Calculated properties

compound & space group & system & method & remark & result \\
\hline
Al2Se2Te & I4_1md & - & WC & doubtful: it includes the strain energy of another functional's geometry & formation energy per atom -0.7 eV per atom \\
dizirconium carbide (Zr2C) & R-3m & - & r2SCAN meta-GGA & - & DOS within ~0.2 eV of EF 0.556 states/eV per atom; average vF 3.925 10⁵ m/s \\
hafnium zirconium niobium nitride Hf2Zr5NbN8 & P2/m & neutral antisite zirconium on the hafnium sublattice (ZrHf), vs. pure elements, 32 atoms/cell & DFT (PBEsol) & - & E_form -0.1 eV \\
intermetallic FeCo2 & P4/mmm & - & r2SCAN meta-GGA & - & DOS within ~0.4 eV of EF 0.648 states/eV per atom; spin polarisation in the vicinity of the Fermi level -59.04 %; highest spin magnetic moment among all atomic sites 3.019 μ_B \\
indium gallium aluminum antimonide In3GaAl2Sb6 & Pmm2 & germanium-for-antimony substitution (GeSb) (site 3 of 4), 1/24 substitution & DFT-LDA & doubtful: it includes the strain energy of another functional's geometry & energy of substitution 0.6 eV \\
Hf6CN & P312 & - & SCAN & - & DOS within ~0.4 eV of EF 0.626 states/eV per atom; mixing enthalpy with respect to P6322 Hf3N and P6322 Hf3C -2.457 meV/atom \\
WMo2Si6 & Fmmm & - & r2SCAN meta-GGA & - & formation energy per atom -0.4 eV per atom \\
intermetallic Ca3Pt4Ga4 & I-42m & - & DFT-LDA & - & DOS within ~0.4 eV of EF 0.339 states/eV per atom \\
Fe2NiGa & I4/mmm & (100) surface, 6.9 Å film & HSE06 hybrid DFT & - & total magnetic moment per atom 1.6 μB per atom \\
intermetallic Y3Rh2ZnAu2 & Ama2 & - & r2SCAN meta-GGA & - & mean atomic volume 21 Å³ per atom \\
intermetallic ZrFe5Ga7 & C2 & neutral gallium monovacancy (VGa) (next to 4 Fe and 6 Ga), supercell size: 26 atoms & r2SCAN meta-GGA & - & DOS within ~0.4 eV of EF 0.499 states/eV per atom; spin polarisation in the vicinity of the Fermi level -20.53 %; total spin moment ms of the cell 23.28 μ_B; highest spin magnetic moment among all atomic sites 2.713 μ_B \\
Y3CBi & P4/mbm & (101) surface, 7.9 Å film & DFT (PBEsol) & - & DOS within ~0.2 eV of EF 0.769 states/eV per atom \\
intermetallic LaYRuPd (110) & F-43m & d_slab = 9.9 Å & DFT (PBEsol) & - & DOS within ~0.2 eV of EF 0.626 states/eV per atom \\
ordered Pb3SnS3.5Se0.5 & Pmmm & indium-for-tin substitution (InSn), 1/4 substitution & r2SCAN meta-GGA & - & energy of substitution -0.1 eV \\
intermetallic Hf2Rh2Au & P4/mbm & - & r2SCAN+SOC & doubtful: it includes the strain energy of another functional's geometry & formation energy per atom -0.8 eV per atom \\
Sr2Pt4Ga3As & C222 & Co substituting for Pt (site 1 of 3), 1 in 12 & PET-OMat-S (machine-learned potential) & doubtful & energy of substitution 1.6 eV \\